Calculated properties

Sr4MoO6 (R-3c) by r2SCAN → net moment 0.00 μB/atom
LiZnPS$_{4}$ (lithium zinc thiophosphate) (I-4) by r2SCAN+rVV10 → net moment 0.00 μB/atom